baddeleyite-type HfO2, Sc–H complex (Sc(Hf)–H(i)), charge +1, spin 1/2, about C1 symmetry, nucleus: Hf with 7 O at 2.02 to 2.26 Å, 2.15 Å from the atom with the most spin by r2SCAN on HSE06 geometries => integrated spin magnetization in the atom's Voronoi volume -0.013 electrons
4H-SiC, Be–Ga complex (Be(Si)–Ga(Si)), 4H polytype, charge 0, spin 1/2, on the hexagonal site of Si and the hexagonal site of Si, about C1 symmetry, nucleus: Si with 4 C at 1.85 to 1.91 Å, 1.87 Å from the atom with the most spin by PBEsol on HSE06 geometries (remark: not fully relaxed; probably depends on the cell's size) => integrated spin magnetization in the atom's Voronoi volume 0.005 electrons
Si, Re interstitial (Re(i)), charge 0, spin 1/2, about D2 symmetry, nucleus: Si with 4 Si at 2.35 to 2.39 Å and 1 Re at 2.72 Å, 2.72 Å from the atom with the most spin, mean of 2 alike, the lower in axial coupling's size of 2 such by HSE06 => integrated spin magnetization in the atom's Voronoi volume 0.004 electrons, PAW-sphere s spin population of the atom -0.002 electrons, local p-channel spin population (PAW-sphere projection) -0.007 electrons, atomic d spin population ρ_d (PAW sphere) 0.004 electrons
ordered Hf0.5Zr0.5O2 (Pc), Sr–Sr complex (Sr(Hf)–Sr(Hf)), polar orthorhombic phase, Hf and Zr in alternate (001) planes, charge -1, spin 1/2, about C1 symmetry, nucleus: Hf with 7 O at 2.03 to 2.22 Å, 2.11 Å from the atom with the most spin by PBEsol on HSE06 geometries (remark: this charge is never the stable one) => integrated spin magnetization in the atom's Voronoi volume -0.009 electrons